Calculated properties

a search for hops corrected in HSE06 (with a learned potential, which alone relaxed some or all structures) run on 4H-BaMnO3 (P63/mmc) (remark: here with no correction for the supercell's size) finished: activation energy for oxygen migration in all three dimensions by the vacancy mechanism, calculated with HSE06 = 1.35 eV
r2SCAN run on Ni7BeSi16 (Fm-3m), (111) surface, no spin finished: surface energy = 1.12 J/m^2
r2SCAN run on PdAu (I41/amd), (112) surface, slab: large finished: r²SCAN ΔE_ads(H) = -0.51 eV, E_ads of OOH (r2SCAN) = 3.865 eV, r2SCAN adsorption energy of H relative to that of OOH = -4.38 eV
HSE06 run on ZnTaO3 (P-1) finished: calculated energy gap = 2.78 eV
r2SCAN+rVV10, averaged at 300 K run on ordered In1.5Al0.5O3 (R-3) finished: average hole effective mass = 3.83 m_0
r2SCAN run on CaLa2Se4 (I-42d) finished: crystallographic density D_x = 5.66 g/cm3, decomposition energy ΔE_d (compound minus competing phases) = 15 meV per atom, E_coh = 5.20 eV/atom
r2SCAN run on Ti2AlC MAX phase (P63/mmc) finished: net magnetization = 0.00 μB per atom
r2SCAN+rVV10 run on Ba4Ti3O10 (Fmm2) finished: atomic volume = 13.8 Å^3/atom
PBEsol run on Ta4GaC2 (Cmcm), He(i) defect finished: He–host binding energy for a single guest atom = -4.07 eV, effective volume of one added helium atom = 7.2 Å3, change in total magnetization of the cell upon insertion of one He atom = 0.00 μ_B
r2SCAN run on GaIrO4 (P21/c) finished: elongation of the Wulff polyhedron = 1.37, flatness of the Wulff polyhedron = 1.006, relative area of the most exposed facet family in the Wulff construction = 56 %, Wulff-shape surface energy Σγ_hkl A_hkl/ΣA_hkl = 1.46 J/m^2, nanoparticle formation energy (size 5 nm) = -1.223 eV/atom, particle sphericity from the Wulff construction = 0.89
DD-RSH-CAM with spin-orbit coupling run on SrBi2O6 (P-31m) finished: calculated bandgap difference (lowest direct − fundamental, DD-RSH-CAM) = 0.16 eV
HSEsol run on Cu8In4Al4Te15S (P1) finished: calculated energy gap = 1.50 eV